Simulation summary

r2SCAN predicts that K2Ca3Ge8 (P1) has a cell volume per atom of 28 Å3/atom.
PBEsol+DMFT at 600 K with no U on the anions gives K3NiO3 (C2/m) (double counting: following, kelvin: 600) a minimum of the magnetic-ion character at the VBM and at the CBM (DMFT, 0 if gapless or if the gap is set by a wide band) of 40 %.
r2SCAN+D4 predicts that BiXeF7 (P1) has a cell volume per atom of 18 Å3/atom.
r2SCAN gives Yb2FeP2 (Ibam) an E_f of -1.1 eV atom⁻¹.
r2SCAN gives CaCuSi (P-6m2) an E_f of -0.4 eV atom⁻¹.
PBEsol predicts that RuReO4 (I41md) has a density ρ of 9.23 g/cc and an electronic density of states at the Fermi level N(EF) of 0.54 per eV per atom.
PBE predicts that Ti2TaCo2Si3 (Cmcm) has an E_f of -0.7 eV atom⁻¹.
r2SCAN+D4 predicts that VMoS2Br2 (Imm2) has a cell volume per atom of 20 Å3/atom.
r2SCAN gives BiCuF6 (R-3) a density ρ of 5.59 g/cc and a cohesive energy per atom of 3.54 eV atom⁻¹.
PBEsol predicts that Ti5Sb3 (P63/mcm) (remark: the magnetic order is undecided) has a largest atomic magnetic moment of 0.17 μ_B, a Js of 0.06 T, a magnitude of the spin polarization at the Fermi level of 13 % and a magnetic energy difference ΔE = E_other − EFM (lowest-energy other order) of 1 meV per magnetic atom.
HSE06 predicts that LiSiON (Cc) has a cell volume per atom of 10 Å3/atom.
HSE06 gives sodium dihydrogen phosphate (Fdd2) a calculated bandgap energy of 7.4 eV.
evGW0 predicts that Li4GeO3(O2) (Pmn21) has a calculated bandgap energy of 4.9 eV.
r2SCAN+U predicts that Cs2MnCl5 (P4/mmm) has an E_f of -1.9 eV atom⁻¹.
r2SCAN+rVV10 gives LiHfPS (P4/nmm) a density ρ of 5.59 g/cc, an energy relative to the most stable decomposition products of 178 meV/atom, a cohesive energy per atom of 5.05 eV atom⁻¹ and an electronic density of states at the Fermi level N(EF) of 0.08 per eV per atom.
r2SCAN+U gives cobalt dioxide (Pa-3) a total magnetic moment per atom of 0.3 μB per atom.
optB86b-vdW predicts that TmO(OH) (P21/m) has an E_f of -2.8 eV atom⁻¹.
r2SCAN+U gives LiMnGe2O6 (C2/c) a cell volume per atom of 11 Å3/atom.
r2SCAN+U+rVV10 gives Rb2CoPtCl6 (P4/mmm) a cell volume per atom of 24 Å3/atom.
HSE06 predicts that mercurous chloride (I4/mmm) has a calculated bandgap energy of 3.3 eV. When it is measured, the band gap is 3.5 eV.
r2SCAN predicts that NbW8Mo (R3m) has an E_f of 0.0 eV atom⁻¹.
r2SCAN+rVV10 gives BiTe2O5Br (P4/mmm) a density ρ of 7.65 g/cc, an energy relative to the most stable decomposition products of 132 meV/atom and a cohesive energy per atom of 3.63 eV atom⁻¹.
r2SCAN+rVV10 gives Y(OH)Se·H2O (Pma2) an E_f of -1.7 eV atom⁻¹.
r2SCAN gives LaTiOsO6 (P2/m) a density ρ of 6.56 g/cc, an energy relative to the most stable decomposition products of 21 meV/atom and a cohesive energy per atom of 6.38 eV atom⁻¹.
PBEsol gives NaPd2O4 (Pm) a calculated direct band gap of 0.92 eV.
r2SCANh gives Y3CuSiS7 (P63) a calculated direct band gap of 2.91 eV, a density ρ of 4.02 g/cc and an energy relative to the most stable decomposition products of -29 meV/atom. In the lab, it shows a density of 4.069 g/cm³ (hexagonal, X-ray density).
PBE predicts that ReBe2 (Fd-3m) has a compression modulus of 244 GPa.
HSE06 gives chalcopyrite silver indium selenide (I-42d) an E_f of -0.6 eV atom⁻¹. In experiments on it, the formation enthalpy is -241.8 kJ/mol.
r2SCAN predicts that NiAs-type TiSb (P63/mmc) has a density ρ of 6.39 g/cc, an energy relative to the most stable decomposition products of -59 meV/atom, a cohesive energy per atom of 4.18 eV atom⁻¹ and an electronic density of states at the Fermi level N(EF) of 0.83 per eV per atom.
r2SCAN gives KCu4Te3S (R-3m) a cell volume per atom of 28 Å3/atom.
r2SCAN+rVV10 gives LiFeScS3 (C2/m) an E_f of -1.5 eV atom⁻¹.
r2SCAN predicts that K5Na7O6 (P1) (no spin) has an E_f of -1.2 eV atom⁻¹.